Simulation summary

At the r2SCAN meta-GGA level, a complex of an oxygen monovacancy and a scandium atom occupying a hafnium lattice site in ordered Hf0.5Zr0.5O2 (space group Pc, #7) (O position, neighbour shell 2 Hf + 2 Zr averaging 2.19 Å, spin moment 1 μB at q = -2, 0 μB at q = -3, metastable at q = -3) (remark: the pair isn't bound at some charges; one charge would lose its carrier to a band) shows a mass-weighted displacement ΔQ between charge states -2 and -3 of 1.69 amu^½ Å and a largest atomic displacement between the -2 and -3 charge states of 0.10 Å. According to DD-r2SCAN, a cadmium atom occupying an indium lattice site in c-In2O3 (6-fold O-coordinated In site, mean distance 2.19 Å, total magnetic moment 1 μB for q = 0 and 0 μB for q = -1) has a mass-weighted displacement ΔQ between charge states 0 and -1 of 1.55 amu^½ Å and a largest atomic displacement between the 0 and -1 charge states of 0.10 Å. At the r2SCAN meta-GGA level, Sb on La's site in hexagonal La2O3 (space group P-3m1) (net spin 1 μB at charge -1 and 0 μB at charge -2, in a metastable form at charge -1) (remark: one charge is never the lowest (negative U)) shows a mass-weighted displacement ΔQ between charge states -1 and -2 of 6.69 amu^½ Å and a largest atomic displacement between the -1 and -2 charge states of 1.01 Å. According to DD-r2SCAN, a nickel interstitial defect in monoclinic HfO2 (total magnetization (μB): 0 for q = +2, 1 for q = +1) has a mass-weighted displacement ΔQ between charge states +2 and +1 of 2.14 amu^½ Å and a largest atomic displacement between the +2 and +1 charge states of 0.14 Å. According to HSE06 hybrid DFT, a threefold-coordinated In atom (two As neighbors, one O neighbor, one dangling bond) near the HfO2/In-terminated InAs(001) interface (InAs side, 0.2 Å from interface 1, i.e. the upper (001) face of InAs with cation termination meeting HfO2) (remark: one site in one model; one charge is only metastable; this method failed its lab check on Si and SiC; includes rebonding) has a mass-weighted displacement ΔQ between charge states +1 and -1 of 19.8 amu^½ Å. At the r2SCAN meta-GGA level, a complex of a titanium atom occupying a silicon lattice site and a magnesium atom occupying a silicon lattice site in β-Si3N4 (space group P63/m, #176) (spin state with total moment 0 μB for defect charge 0 and 1 μB for defect charge -1, metastable form of the defect at charge -1) (remark: the spin is unsure) shows a mass-weighted displacement ΔQ between charge states 0 and -1 of 3.40 amu^½ Å and a largest atomic displacement between the 0 and -1 charge states of 0.60 Å. According to DD-r2SCAN, Si on Al's site next to interstitial H in alpha-Al2O3 (space group R-3c) (net spin 0 μB at charge +2 and 1 μB at charge +1) (remark: it has rearranged away from the named sites; one charge is never the lowest (negative U); the pair isn't bound at some charges) has a mass-weighted displacement ΔQ between charge states +2 and +1 of 2.18 amu^½ Å and a largest atomic displacement between the +2 and +1 charge states of 1.02 Å. At the HSE06 hybrid DFT level, a silicon vacancy close to the interface between a SiO2 overlayer and 4H-SiC(11-20) (in 4H-SiC at 0.7 Å from interface 2, a (3C, 1O)-coordinated site) (remark: one site in one model; the defect moves or rebonds away from this site; includes a wider rearrangement of the stack; its rebonding leaves an atom further out short of a bond; this method missed its lab check; includes rebonding) shows a mass-weighted displacement ΔQ between charge states +1 and -1 of 21.7 amu^½ Å. According to DD-r2SCAN, a rhenium atom occupying a titanium lattice site in rutile TiO2 (spin state with total moment 2 μB for defect charge +1 and 3 μB for defect charge 0, metastable form of the defect at charge +1) (remark: depends on the cell's size) has a mass-weighted displacement ΔQ between charge states +1 and 0 of 1.84 amu^½ Å and a largest atomic displacement between the +1 and 0 charge states of 0.08 Å. According to HISS, a complex of a magnesium atom occupying a silicon lattice site and a carbon antisite on the silicon site in 4H-SiC (hexagonal and quasi-cubic Si sites, net spin 2 μB at charge 0 and 1 μB at charge -1, metastable configuration at charge -1) (remark: the spin is unsure) has a mass-weighted displacement ΔQ between charge states 0 and -1 of 0.88 amu^½ Å and a largest atomic displacement between the 0 and -1 charge states of 0.08 Å. At the DD-r2SCAN level, a magnesium atom occupying a scandium lattice site in cubic Sc2O3 (6-fold O-coordinated Sc site, mean distance 2.12 Å, total magnetic moment 2 μB for q = +1 and 1 μB for q = 0) (remark: the same atoms are lower as another defect) shows a mass-weighted displacement ΔQ between charge states +1 and 0 of 2.19 amu^½ Å and a largest atomic displacement between the +1 and 0 charge states of 0.22 Å. At the HSE06 hybrid DFT level, Mg on Zn's site next to N on O's site in InGaZnO4 (space group P2/m) (with its cations ordered, on the O site with 2 Ga + 2 Zn neighbours at a mean 1.99 Å, net spin 1 μB at charge +2 and 0 μB at charge +1, in a metastable form at charge +1) (remark: one charge is never the lowest (negative U); the pair isn't bound at some charges) shows a mass-weighted displacement ΔQ between charge states +2 and +1 of 2.70 amu^½ Å and a largest atomic displacement between the +2 and +1 charge states of 0.17 Å. At the HSE06 hybrid DFT level, an In vacancy near the Al2O3/InP(001) interface with In termination (at 0.2 Å into InP off interface 1, the cation-terminated InP (001) upper face bordering Al2O3, with bonds to 3 O and 2 P) (remark: one site in one model; the defect moves or rebonds away from this site; includes a wider rearrangement of the stack; not converged with the cell's size; this method missed its lab check; includes rebonding) shows a mass-weighted displacement ΔQ between charge states +1 and -3 of 32.9 amu^½ Å. At the HSE06 hybrid DFT level, an interstitial Cl atom near the interface of a Si4O5N2 layer on Si(001) (0.1 Å on the Si side of interface 2, coordinated by 1 Si at charge +1 and by 1 Si at charge -1) (remark: one site in one model; includes a wider rearrangement of the stack; the defect moves or rebonds away from this site; not converged with the cell's size; this method missed its lab check; includes rebonding) shows a mass-weighted displacement ΔQ between charge states +1 and -1 of 19.8 amu^½ Å. According to HISS, Sb on N's site in wurtzite AlN (space group P63mc) (net spin 1 μB at charge +5 and 0 μB at charge +4, in a metastable form at charge +4) (remark: one charge is never the lowest (negative U); the spin is unsure; an unsure charge correction) has a mass-weighted displacement ΔQ between charge states +5 and +4 of 7.41 amu^½ Å and a largest atomic displacement between the +5 and +4 charge states of 0.70 Å. At the HSE06 hybrid DFT level, a nickel atom occupying a zinc lattice site in zinc-blende ZnS (space group F-43m, #216) (total magnetization (μB): 2 for q = 0, 1 for q = -1) shows a mass-weighted displacement ΔQ between charge states 0 and -1 of 1.90 amu^½ Å and a largest atomic displacement between the 0 and -1 charge states of 0.09 Å. At the HISS level, a complex of a cobalt interstitial defect and a substitutional zinc atom in Si (total magnetization (μB): 0 for q = +1, 1 for q = 0) (remark: may be a broken-symmetry spin state; the spin is unsure) shows a mass-weighted displacement ΔQ between charge states +1 and 0 of 1.61 amu^½ Å and a largest atomic displacement between the +1 and 0 charge states of 0.14 Å. At the HSE06 hybrid DFT level, an O vacancy near the interface of Al2O3 on Si(001) (2.3 Å into the amorphous Al2O3 from interface 2, the lower (001) face of Si against Al2O3, at a site bonded to 3 Al) (remark: one site in one model; includes a wider rearrangement of the stack; not converged with the cell's size; a lower structure may be missing; this method missed its lab check; includes rebonding) shows a mass-weighted displacement ΔQ between charge states +2 and +1 of 12.7 amu^½ Å. At the HISS level, a complex of a native nitrogen interstitial and a hydrogen interstitial defect in GaN (total magnetization (μB): 0 for q = +2, 1 for q = +1) (remark: the pair isn't bound at some charges) shows a mass-weighted displacement ΔQ between charge states +2 and +1 of 2.80 amu^½ Å and a largest atomic displacement between the +2 and +1 charge states of 0.24 Å. At the HSE06 hybrid DFT level, a nickel atom occupying an yttrium lattice site in cubic Y2O3 (Y site with 6 O ligands, mean bond length 2.28 Å, net spin moment 1 μB when the charge is +2 and 0 μB when it is +1, metastable geometry at charge +2) (remark: the same atoms are lower as another defect) shows a mass-weighted displacement ΔQ between charge states +2 and +1 of 2.84 amu^½ Å and a largest atomic displacement between the +2 and +1 charge states of 0.19 Å. According to HSE06+D3(BJ), the S_O substitutional defect near the interface of amorphous HfO2 on 1L MoS2 (site in the amorphous HfO2 film, 0.9 Å off interface 2, CN = 3 (Hf)) (remark: one site in one model; a nearby site is lower; a lower state of another sort isn't counted; includes a wider rearrangement of the stack; not converged with the cell's size; an unsure charge correction; this method missed its lab check; includes rebonding) has a mass-weighted displacement ΔQ between charge states +6 and +2 of 37.5 amu^½ Å. At the DD-r2SCAN level, Ge on Si's site next to Sn on Si's site in α-quartz SiO2 (space group P3221) (net spin 0 μB at charge 0 and 1 μB at charge -1) (remark: the same atoms are lower as another defect) shows a mass-weighted displacement ΔQ between charge states 0 and -1 of 6.03 amu^½ Å and a largest atomic displacement between the 0 and -1 charge states of 0.69 Å. According to HSE06+D3(BJ), an extra hydrogen atom in an interstitial position near the boundary between HfO2 (amorphous) and WSe2 (monolayer) (0.3 Å inside 1L WSe2 from interface #1, 1 O neighbours at charge +1, 1 Hf neighbours at charge -1) (remark: one site in one model; a metastable level; its depth differs with its charge; this method missed its lab check; includes rebonding) has a mass-weighted displacement ΔQ between charge states 0 and -1 of 8.9 amu^½ Å. At the HISS level, a native gallium interstitial in GaP (total magnetization (μB): 0 for q = +3, 1 for q = +2) shows a mass-weighted displacement ΔQ between charge states +3 and +2 of 1.10 amu^½ Å and a largest atomic displacement between the +3 and +2 charge states of 0.05 Å. At the HSE06 hybrid DFT level, a rhodium atom occupying a magnesium lattice site in MgO (total magnetization (μB): 1 for q = 0, 2 for q = -1) shows a mass-weighted displacement ΔQ between charge states 0 and -1 of 1.58 amu^½ Å and a largest atomic displacement between the 0 and -1 charge states of 0.16 Å. At the HSE06 hybrid DFT level, interstitial H near the interface of pseudomorphic In0.5Ga0.5As on InP(001) (1.1 Å into the InP from interface 1, bonded to 1 P at charge +1, bonded to 2 In at charge -1) (remark: one site in one model; one charge is only metastable; its depth differs with its charge; this method missed its lab check; includes rebonding) shows a mass-weighted displacement ΔQ between charge states +1 and -1 of 11.4 amu^½ Å. According to HSE06 hybrid DFT, nitrogen on the oxygen site near the interface of a-HfO2 on a-InGaZn4O7 (a-InGaZn4O7 side, 2.9 Å from interface 2, local coordination 1 Ga + 3 Zn) (remark: one site in one model; the glass itself may hold the carrier; includes a wider rearrangement of the stack; not converged with the cell's size; its depth differs with its charge; this method missed its lab check; includes rebonding) has a mass-weighted displacement ΔQ between charge states +3 and -1 of 24.0 amu^½ Å. At the DD-r2SCAN level, Cd on Sn's site in rutile SnO2 (space group P42/mnm) (net spin 1 μB at charge -1 and 0 μB at charge -2) shows a mass-weighted displacement ΔQ between charge states -1 and -2 of 1.37 amu^½ Å and a largest atomic displacement between the -1 and -2 charge states of 0.09 Å. According to HSE06 hybrid DFT, a complex of an oxygen monovacancy and an indium atom occupying a zinc lattice site in ZnO (spin state with total moment 0 μB for defect charge +3 and 1 μB for defect charge +2, metastable form of the defect at charge +2) (remark: one charge is never the lowest (negative U); the pair isn't bound at some charges) has a mass-weighted displacement ΔQ between charge states +3 and +2 of 10.54 amu^½ Å and a largest atomic displacement between the +3 and +2 charge states of 0.89 Å. According to HISS, a cadmium atom occupying a titanium lattice site in tetragonal SrTiO3 (space group I4/mcm, #140) (spin state with total moment 1 μB for defect charge +1 and 0 μB for defect charge 0, metastable form of the defect at charge 0) (remark: depends on the cell's size; may include a distortion of the host itself) has a mass-weighted displacement ΔQ between charge states +1 and 0 of 3.55 amu^½ Å and a largest atomic displacement between the +1 and 0 charge states of 0.41 Å. At the HSE06 hybrid DFT level, Cu on Si's site in zinc-blende SiGe (space group F-43m) (an ordered alloy, net spin 0 μB at charge -1 and 1 μB at charge -2) (remark: the spin is unsure) shows a mass-weighted displacement ΔQ between charge states -1 and -2 of 1.76 amu^½ Å and a largest atomic displacement between the -1 and -2 charge states of 0.07 Å.